DFT results

Compound & Symmetry & System & Theory & Result \\
\hline
orthorhombic Pb2HfTiO6 & Pmm2 & - & PBEsol & a-axis length 4.013 Å; lattice constant b 7.930 Å; lattice parameter c 4.213 Å; density 9.124 g/cm^3; ⟨dNN⟩ 2.036 Å \\
monoclinic YScSi2O7 & C2 & - & SevenNet-l3i5 (machine-learned potential) & ΔEf -3.19 eV atom⁻¹ \\
CsCl-type BeCo & - & - & PBEsol & net magnetization 0.19 μ_B/atom \\
TaWCo6 & P4/mmm & -3.6% biaxial strain in the (001) plane, other dimensions held & SevenNet-0 (machine-learned potential) & E_strain 62.99 meV/atom; half-trace of the in-plane stress tensor (compression negative) -26.26 GPa \\